According to DFT-r2SCAN, La2Pd5Si3 (Cmc21) has an electrons per atom (filled shells, Si 3p) of 2.8 and a band centre from the Fermi level (filled shells, Si 3p) of -3.26 eV.
According to r2SCAN+rVV10, triclinic (C₄H₆O₂N₂)(C₂H₂O₄)·2H₂O (P1̄) has an electrons per atom (filled shells, N 2p) of 3.6 and a band centre from the valence band top (filled shells, N 2p) of -4.80 eV.
At the r2SCAN+rVV10 level, monoclinic cesium bismuth plutonium sulfide (Cs₂Bi₂PuS₆) (C2/m) shows an electrons per atom (filled shells, Pu 5f) of 5.0, a band centre from the valence band top (filled shells, Pu 5f) of -1.26 eV, an electrons per atom (filled shells, S 3p) of 4.7 and a band centre from the valence band top (filled shells, S 3p) of -1.97 eV.
At the DFT-r2SCAN level, Cs2SrP4O12 (I-4) shows an electrons per atom (filled shells, Cs 5p) of 6.0, a band centre from the valence band top (filled shells, Cs 5p) of -5.13 eV, an electrons per atom (filled shells, P 3p) of 1.2, a band centre from the valence band top (filled shells, P 3p) of -4.97 eV, an electrons per atom (filled shells, O 2p) of 5.0 and a band centre from the valence band top (filled shells, O 2p) of -2.21 eV.
According to DFT-r2SCAN, monoclinic barium lanthanum protactinium oxide (Ba₂LaPaO₆) (P2₁/c) has an electrons per atom (filled shells, Pa 6d) of 1.7, a band centre from the valence band top (filled shells, Pa 6d) of -2.49 eV, an electrons per atom (filled shells, Pa 5f) of 1.5, a band centre from the valence band top (filled shells, Pa 5f) of -1.33 eV, an electrons per atom (filled shells, O 2p) of 4.9 and a band centre from the valence band top (filled shells, O 2p) of -1.50 eV.
According to r2SCAN+rVV10, orthorhombic cesium copper manganese sulfide (Cs₂CuMnS₄) (Fddd) has an electrons per atom (filled shells, Cs 5p) of 6.0, a band centre from the valence band top (filled shells, Cs 5p) of -8.37 eV, an electrons per atom (filled shells, Cu 3d) of 9.5, a band centre from the valence band top (filled shells, Cu 3d) of -2.63 eV, an electrons per atom (filled shells, Mn 3d) of 5.4 and a band centre from the valence band top (filled shells, Mn 3d) of -3.26 eV.
According to DFT-r2SCAN, Ti6FeRu5 (Immm) has an electrons per atom (filled shells, Ti 3d) of 2.8, a band centre from the Fermi level (filled shells, Ti 3d) of -2.72 eV, an electrons per atom (filled shells, Fe 3d) of 7.0, a band centre from the Fermi level (filled shells, Fe 3d) of -1.92 eV, an electrons per atom (filled shells, Ru 4d) of 7.4 and a band centre from the Fermi level (filled shells, Ru 4d) of -3.11 eV.
At the DFT-r2SCAN level, orthorhombic holmium manganese copper phosphide (HoMnCu₄P₃) (Pnma) shows an electrons per atom (filled shells, Ho 5d) of 2.3, an electrons per atom (filled shells, Mn 3d) of 5.6, a band centre from the Fermi level (filled shells, Mn 3d) of -3.53 eV, an electrons per atom (filled shells, Cu 3d) of 9.7, a band centre from the Fermi level (filled shells, Cu 3d) of -3.96 eV and an electrons per atom (filled shells, P 3p) of 4.2.
At the DFT-r2SCAN level, orthorhombic Sr-Rh-Ga compound Sr₃Rh₂Ga₂ (Pbcm) shows an electrons per atom (filled shells, Rh 4d) of 8.7, a band centre from the Fermi level (filled shells, Rh 4d) of -1.94 eV, an electrons per atom (filled shells, Ga 4s) of 1.5, a band centre from the Fermi level (filled shells, Ga 4s) of -6.28 eV, an electrons per atom (filled shells, Ga 4p) of 2.6 and a band centre from the Fermi level (filled shells, Ga 4p) of -1.92 eV.
At the r2SCAN+rVV10 level, trigonal lithium yttrium cadmium chloride (LiYCdCl₆) (P3̄1c) shows an electrons per atom (filled shells, Y 4d) of 1.6, an electrons per atom (filled shells, Cd 4d) of 10, a band centre from the valence band top (filled shells, Cd 4d) of -6.45 eV, an electrons per atom (filled shells, Cl 3p) of 5.6 and a band centre from the valence band top (filled shells, Cl 3p) of -1.33 eV.
According to DFT-r2SCAN, In6PoO12 (R-3) has an electrons per atom (filled shells, In 5s) of 0.5, a band centre from the valence band top (filled shells, In 5s) of -4.40 eV, an electrons per atom (filled shells, In 5p) of 0.7, a band centre from the valence band top (filled shells, In 5p) of -2.67 eV, an electrons per atom (filled shells, Po 6p) of 1.3 and a band centre from the valence band top (filled shells, Po 6p) of -4.55 eV.
At the DFT-r2SCAN level, tetragonal Y-Co-Pt compound Y₃Co₂Pt (P4/mmm) shows an electrons per atom (filled shells, Y 4d) of 2.2, a band centre from the Fermi level (filled shells, Y 4d) of -2.06 eV, an electrons per atom (filled shells, Pt 5d) of 9.0, a band centre from the Fermi level (filled shells, Pt 5d) of -3.53 eV, an electrons per atom (filled shells, Co 3d) of 7.8 and a band centre from the Fermi level (filled shells, Co 3d) of -1.73 eV.
At the DFT-r2SCAN level, trigonal lithium actinium plutonium oxide (LiAcPuO₆) (P312) shows an electrons per atom (filled shells, Ac 6d) of 0.9, a band centre from the valence band top (filled shells, Ac 6d) of -2.71 eV, an electrons per atom (filled shells, Ac 5f) of 0.4, a band centre from the valence band top (filled shells, Ac 5f) of -2.02 eV, an electrons per atom (filled shells, Pu 6d) of 1.7 and a band centre from the valence band top (filled shells, Pu 6d) of -3.60 eV.
At the r2SCAN+rVV10 level, monoclinic rubidium barium indium arsenide (RbBaInAs₂) (C2/m) shows an electrons per atom (filled shells, In 5p) of 1.8, an electrons per atom (filled shells, As 4s) of 1.7, a band centre from the valence band top (filled shells, As 4s) of -9.77 eV, an electrons per atom (filled shells, As 4p) of 4.3 and a band centre from the valence band top (filled shells, As 4p) of -1.57 eV.
According to r2SCAN+rVV10, monoclinic C₁₃H₁₄ClN₃O₂ (P2₁) has an electrons per atom (filled shells, C 2p) of 2.8, a band centre from the valence band top (filled shells, C 2p) of -4.91 eV, an electrons per atom (filled shells, H 1s) of 0.7, a band centre from the valence band top (filled shells, H 1s) of -5.19 eV, an electrons per atom (filled shells, O 2p) of 4.7 and a band centre from the valence band top (filled shells, O 2p) of -3.67 eV.
According to DFT-r2SCAN, Sc5Al (P4/mmm) has an electrons per atom (filled shells, Sc 3d) of 1.9, a band centre from the Fermi level (filled shells, Sc 3d) of -0.98 eV, an electrons per atom (filled shells, Al 3p) of 2.6 and a band centre from the Fermi level (filled shells, Al 3p) of -2.21 eV.
According to r2SCAN+rVV10, monoclinic RbPTeSe₃ (C2/m) has an electrons per atom (filled shells, Rb 4p) of 6.0, a band centre from the Fermi level (filled shells, Rb 4p) of -10.59 eV, an electrons per atom (filled shells, P 3p) of 3.0, an electrons per atom (filled shells, Te 5s) of 1.9, a band centre from the Fermi level (filled shells, Te 5s) of -10.63 eV and an electrons per atom (filled shells, Te 5p) of 4.0.
At the DFT-r2SCAN level, rhombohedral Mg-In-Ga compound Mg₁₂In₆Ga (R3̄) shows an electrons per atom (filled shells, In 5s) of 1.5, a band centre from the Fermi level (filled shells, In 5s) of -5.46 eV, an electrons per atom (filled shells, In 5p) of 3.1, a band centre from the Fermi level (filled shells, In 5p) of -2.92 eV, an electrons per atom (filled shells, Ga 4s) of 1.5 and a band centre from the Fermi level (filled shells, Ga 4s) of -5.54 eV.
According to DFT-r2SCAN, monoclinic Y-Ni-Ru compound Y₈Ni₂Ru (C2/m) has an electrons per atom (filled shells, Y 4d) of 2.1, a band centre from the Fermi level (filled shells, Y 4d) of -1.39 eV, an electrons per atom (filled shells, Ni 3d) of 8.8, a band centre from the Fermi level (filled shells, Ni 3d) of -1.78 eV, an electrons per atom (filled shells, Ru 4d) of 7.5 and a band centre from the Fermi level (filled shells, Ru 4d) of -1.80 eV.
According to DFT-r2SCAN, HfBe13 (Fm-3c) has an electrons per atom (filled shells, Hf 5d) of 2.8 and a band centre from the Fermi level (filled shells, Hf 5d) of -2.43 eV.
At the r2SCAN+rVV10 level, PrPdSb2 (P4/nmm) shows an electrons per atom (filled shells, Sb 5p) of 3.4 and a band centre from the Fermi level (filled shells, Sb 5p) of -2.92 eV.
At the r2SCAN+rVV10 level, orthorhombic aluminium thiophosphate (P222) shows an electrons per atom (filled shells, Al 3p) of 1.6, an electrons per atom (filled shells, P 3p) of 2.8, an electrons per atom (filled shells, S 3p) of 4.5 and a band centre from the valence band top (filled shells, S 3p) of -2.57 eV.
At the DFT-r2SCAN level, cubic Ta-Nb-Mn-Fe compound TaNbMnFe (F4̄3m) shows an electrons per atom (filled shells, Ta 5d) of 4.0, a band centre from the Fermi level (filled shells, Ta 5d) of -2.74 eV, an electrons per atom (filled shells, Nb 4d) of 4.3, a band centre from the Fermi level (filled shells, Nb 4d) of -2.81 eV, an electrons per atom (filled shells, Mn 3d) of 6.0 and a band centre from the Fermi level (filled shells, Mn 3d) of -1.88 eV.
At the DFT-r2SCAN level, SrMg2Sn2 (P21/m) shows an electrons per atom (filled shells, Sn 5s) of 1.7, a band centre from the Fermi level (filled shells, Sn 5s) of -7.41 eV, an electrons per atom (filled shells, Sn 5p) of 4.0 and a band centre from the Fermi level (filled shells, Sn 5p) of -2.23 eV.